First-principles data

formula & symmetry & case & theory & total indium spin population [electrons] & total oxygen spin population [electrons] \\
\hline
bixbyite indium(III) oxide & Ia-3 & O self-interstitial (O(i)), charge +1, spin 1/2, about C1 symmetry & HSE06 hybrid DFT & -0.01 & 1.00 \\